DFT results

OH-terminated α-cristobalite SiO2(101) bearing 4.9 single Si–OH groups per square nanometer, Si atom (in C2H6NSi; bonded to H, N and C, and to O of the surface) of the adsorbed product of the step O-SiH(NMe2)2* → O-SiH(NMeCH2)* + HNMe2 (earlier: SiH(NMe2)3 binds at O-H and loses NMe2 as HNMe2), adsorption density 0.61 nm⁻² / PBEsol ΔSCF on r2SCAN+rVV10 geometries (remark: not checked against measurements; the product may have lower forms) / core-level Si 2p3/2 binding-energy shift (relative to Si bonded to H and 3 N in gaseous SiH(NMe2)3) 1.36 eV
uncovered (0001) face of ruthenium, Si atom (in C5H16NSi2; bonded to N and 2 C, and to Ru of the surface) of reacted SiMe3(NHSiMe3) (split into C5H16NSi2 (on Ru) and CH3 (on Ru)), adsorption density 0.99 nm⁻² / r2SCAN ΔSCF on r2SCAN+rVV10 geometries (remark: not checked against measurements; other products may be lower) / core-level Si 2p3/2 binding-energy shift (relative to Si bonded to N and 3 C in gaseous SiMe3(NHSiMe3), after adding the adsorbate-free surface's work function) -0.73 eV / initial-state part of the Si 2p3/2 shift (relative to Si bonded to N and 3 C in gaseous SiMe3(NHSiMe3), after adding the adsorbate-free surface's work function) 1.87 eV / final-state (screening) part of the Si 2p3/2 shift (relative to Si bonded to N and 3 C in gaseous SiMe3(NHSiMe3), after adding the adsorbate-free surface's work function) -2.60 eV
Mo(110) slab with a p(2×1) array of O adatoms in threefold-coordinated hollows (½ monolayer), Si atom (bonded to 3 H and N) of intact adsorbed SiH3(NiPr2), adsorption density 0.89 nm⁻² / PBEsol ΔSCF on r2SCAN+rVV10 geometries (remark: not checked against measurements; at best metastable, as a reacted form is lower) / vacuum-referenced Si 2p3/2 BE shift (adsorbate-free substrate's work function added) from the gas-phase SiH3(NiPr2) value for Si with bonds to 3 H and N -0.62 eV
amorphous InGaZnO4 with 6.9 OH per nm², Si atom (in H8NSi3; bonded to 3 H and N; one of 2 alike) of reacted trisilylamine (split into H8NSi3 (on O) and H (on Ga)), coverage 0.86 per nm² / r2SCAN ΔSCF on r2SCAN+rVV10 geometries (remark: not checked against measurements; one small patch, and a learned potential made the glass; the surface is metastable, as it has a lower form; other products may be lower) / Si 2p3/2 core-level shift with respect to gaseous SiH3(NSi2H6) (its Si bound to 3 H and N) -1.23 eV / initial-state part of the Si 2p3/2 shift (relative to Si bonded to 3 H and N in gaseous SiH3(NSi2H6)) -0.29 eV / final-state (screening) part of the Si 2p3/2 shift (relative to Si bonded to 3 H and N in gaseous SiH3(NSi2H6)) -0.94 eV
monoclinic HfO2(-111) hydroxylated to 2.3 bridged and 2.3 terminal OH groups/nm², Si atom (in C3H7Cl2Si; bonded to C and 2 Cl, and to O of the surface) of reacted Si(nPr)Cl3 (split into C3H7Cl2Si (on Hf and O) and Cl (on Hf)), adsorption density 0.76 nm⁻² / HSE06 ΔSCF on r2SCAN+rVV10 geometries (remark: not checked against measurements; other products may be lower) / core-level Si 2p3/2 binding-energy shift (relative to Si bonded to C and 3 Cl in gaseous Si(nPr)Cl3) -1.55 eV
(2×2) phase of fcc-site O on Ir(111) at 1/4 ML coverage, Si atom (in SiH; bonded to H, and to O and 3 Ir of the surface; one of 2 alike) of reacted Si2H6 (split into HOSi (with O from the slab, on Ir), 4 × H (on Ir) and SiH (on Ir and O)), adsorption density 0.98 nm⁻² / PBEsol ΔSCF on r2SCAN+rVV10 geometries (remark: not checked against measurements; other products may be lower) / Si 2p3/2 XPS chemical shift vs. Si bonded to 3 H and Si in Si2H6 vapor with the adsorbate-free substrate's work function added -0.29 eV
p(2×2) asymmetric-dimer reconstruction of clean Si(100), Si atom (bonded to O and 3 C) of intact adsorbed SiMe3(OH), adsorption density 0.85 nm⁻² / r2SCAN ΔSCF on r2SCAN+rVV10 geometries (remark: not checked against measurements; at best metastable, as a reacted form is lower) / core-level Si 2p3/2 binding-energy shift (relative to Si bonded to O and 3 C in gaseous SiMe3(OH)) 0.61 eV / initial-state part of the Si 2p3/2 shift (relative to Si bonded to O and 3 C in gaseous SiMe3(OH)) 2.13 eV / final-state (screening) part of the Si 2p3/2 shift (relative to Si bonded to O and 3 C in gaseous SiMe3(OH)) -1.52 eV
uncovered (111) face of copper, Si atom (bonded to O and 3 C) of intact adsorbed SiMe3(OMe), adsorption density 1.14 nm⁻² / PBEsol ΔSCF on r2SCAN+rVV10 geometries (remark: not checked against measurements; the hole is probably overscreened in this small cell) / core-level Si 2p3/2 binding-energy shift (relative to Si bonded to O and 3 C in gaseous SiMe3(OMe), after adding the adsorbate-free surface's work function) -0.31 eV
zinc-blende ZnS(110), with one H2S for each top Zn, a third of them split into SH and H, Si atom (in C3H9Si; bonded to 3 C, and to S of the surface) of the adsorbed product of the step S-H* + SiMe3(NMe2) → S-SiMe3* + HNMe2, adsorption density 0.82 nm⁻² / PBEsol ΔSCF on r2SCAN+rVV10 geometries (remark: not checked against measurements; the surface is metastable, as it has a lower form; the product may have lower forms) / Si 2p3/2 binding energy shift with respect to Si bound to one N and 3 C in gaseous (dimethylamino)trimethylsilane -0.03 eV
clean (0001)-oriented α-Al2O3 surface, Si atom (bonded to 3 O of the surface) of reacted SiH2 (split into Si (on O) and 2 × H (on Al)), adsorption density 0.73 nm⁻² / r2SCAN ΔSCF on r2SCAN+rVV10 geometries (remark: not checked against measurements; other products may be lower) / silicon 2p3/2 core-electron binding energy shift (ΔCEBE) from Si bonded to 2 H in gaseous SiH2 -1.95 eV / initial-state contribution to the Si 2p3/2 core-level shift relative to Si bonded to 2 H in gas-phase SiH2 -0.27 eV / Si 2p3/2 final-state shift (screening part only) vs. Si bonded to 2 H in SiH2(g) -1.68 eV
β-Si3N4(0001) termination carrying 6.0 NH2 + 6.0 NH per nm², Si atom (in SiH3; bonded to 3 H, and to N of the surface) of the adsorbed product of the step N-H* + Si2H6 → N-SiH3* + SiH4, adsorption density 0.67 nm⁻² / HSE06 ΔSCF on r2SCAN+rVV10 geometries (remark: not checked against measurements; the product may have lower forms) / chemical shift ΔEb of the silicon 2p3/2 binding energy relative to silicon bonded to 3 hydrogen atoms and to silicon in Si2H6 vapour -1.38 eV
bare Rh(111), Si atom (in Cl3Si; bonded to 3 Cl, and to Rh of the surface) of reacted SiCl4 (split into Cl3Si (on Rh) and Cl (on Rh)), coverage 1.01 per nm² / r2SCAN ΔSCF on r2SCAN+rVV10 geometries (remark: not checked against measurements; other products may be lower) / work-function-corrected Si 2p3/2 binding energy shift vs. Si with 4 bonded Cl neighbours in SiCl4 vapour (Φ of the adsorbate-free surface added) -3.62 eV / initial-state Si 2p3/2 CLS vs Si bonded to 4 Cl in SiCl4(g), after adding Φ of the adsorbate-free surface -0.80 eV / Si 2p3/2 binding-energy shift due to final-state effects, relative to silicon bonded to 4 chlorine atoms in gaseous SiCl4, after adding the work function of the surface without adsorbates -2.82 eV